HSE06 predicts that a vacant O site near the interface of (001)-oriented monoclinic HfO2 on amorphous SiO2 (1.9 Å deep in the a-SiO2 layer measured from interface 2, bonded to 2 Si) (remark: one site in one model; a metastable level; a nearby site is lower; a lower state of another sort isn't counted; this method missed its lab check) has a defect level (+2/+1) measured from the valence band edge of monoclinic HfO2 of 3.98 eV, a depth of the +2/+1 charge transition level (CTL) below the CB edge of monoclinic HfO2 of 1.70 eV, a +2/+1 CTL referenced to the VBM of amorphous SiO2 of 4.59 eV and a conduction band minimum of amorphous SiO2 minus the (+2/+1) charge transition level of 2.89 eV.